First-principles data

We ran r2SCAN meta-GGA on YSF (Pnma) (remark: without LO-TO splitting) and found that its maximum zone-center phonon frequency (no LO-TO splitting) is 466 cm⁻¹.
We ran r2SCAN+U on CaMn(PO<sub>4</sub>)<sub>2</sub> (C2/m) (remark: without LO-TO splitting) and found that its maximum zone-center phonon frequency (no LO-TO splitting) is 1198 cm⁻¹.
When RbAlAs<sub>2</sub>O<sub>7</sub> (P-1) is calculated with r2SCAN meta-GGA (remark: without LO-TO splitting), the maximum zone-center phonon frequency (no LO-TO splitting) is 996 cm⁻¹.
When Y2(SO4)3 (Pbcn) is calculated with r2SCAN meta-GGA (remark: has imaginary modes; without LO-TO splitting), the maximum zone-center phonon frequency (no LO-TO splitting) is 1274 cm⁻¹.
When Ba2P7Br (P21/m) is calculated with r2SCAN+rVV10 (remark: without LO-TO splitting), the maximum zone-center phonon frequency (no LO-TO splitting) is 480 cm⁻¹.
We ran r2SCAN+rVV10 on BaSrTiSe<sub>4</sub> (P2<sub>1</sub>/m) (remark: has imaginary modes; without LO-TO splitting) and found that its maximum zone-center phonon frequency (no LO-TO splitting) is 376 cm⁻¹.
We ran r2SCAN meta-GGA on Zr<sub>2</sub>Fe<sub>3</sub>Ge (P6<sub>3</sub>/mmc) (remark: without LO-TO splitting) and found that its maximum zone-center phonon frequency (no LO-TO splitting) is 311 cm⁻¹.
When CaGe2VO7 (C2) is calculated with r2SCAN+U (remark: without LO-TO splitting), the maximum zone-center phonon frequency (no LO-TO splitting) is 873 cm⁻¹.
We ran r2SCAN+rVV10 on Ba6AsP3 (R3) (remark: without LO-TO splitting) and found that its maximum zone-center phonon frequency (no LO-TO splitting) is 211 cm⁻¹.
When Fe2MnSi (Fm-3m) is calculated with r2SCAN meta-GGA (remark: without LO-TO splitting), the maximum zone-center phonon frequency (no LO-TO splitting) is 368 cm⁻¹.
When BaSiH6 (R-3m) is calculated with r2SCAN meta-GGA (remark: has imaginary modes; without LO-TO splitting), the maximum zone-center phonon frequency (no LO-TO splitting) is 1909 cm⁻¹.
We ran r2SCAN+U on V<sub>3</sub>Si<sub>2</sub>O<sub>8</sub> (Pc) (remark: without LO-TO splitting) and found that its maximum zone-center phonon frequency (no LO-TO splitting) is 933 cm⁻¹.